DFT results

When the reaction RuCpEt(CO)2 → Ru(C5H5)Et(CO)* + CO* (RuCpEt(CO)2 = dicarbonyl(cyclopentadienyl)(ethyl)ruthenium) at a full inhibitor layer of bis(dimethylamino)dimethylsilane (bound by SiMe2(NMe2)2 → SiC4H12N* + C2H6N*; 1.1 per nm²), less one molecule per cell, on clean (100)-oriented TiN surface (1.78 nm² supercell) is calculated with optB88-vdW//r2SCAN+rVV10 (remark: not checked against measurements; an unconfirmed saddle; other bonds change too), the saddle-point energy relative to the isolated reactants is -0.63 eV, the barrier height measured from the adsorbed state is 0.45 eV and the ΔE‡ shift of the TS level by the inhibitor (inhibited − uninhibited, best site on each) is -0.13 eV.